Computed values

r2SCAN+rVV10 gives a vacuum-separated HfO2 (110) slab containing 6 cation planes and constructed from the tetragonal structure (space group P42/nmc) (indexed with a = 3.6 Å, b = 3.6 Å, c = 5.2 Å, coverage of 2 H2O per 26 Å² on each surface) (remark: not checked against measurements; it may have no barrier to the lower form; only metastable) a surface stress component parallel to the 5.04 Å lattice vector (positive = tensile) of -1.01 N/m, a surface stress in the in-plane direction orthogonal to the 5.04 Å edge of the surface cell (positive values tensile) of 0.17 N/m and a surface shear stress magnitude along the 5.04 Å cell vector of 0.01 N/m.